Calculated properties

compound & system & theory & interatomic distance across the newly formed H–O bond in the relaxed product [Å] & interatomic distance across the newly formed O–Si bond in the relaxed product [Å] \\
\hline
α-cristobalite SiO2(101) with 4.9 Si-H per nm² & reaction Si-H* + RuO4 → Si-(RuO4·H)*, 1.63 nm² cell & r²SCAN+rVV10 & 0.97 & 1.64 \\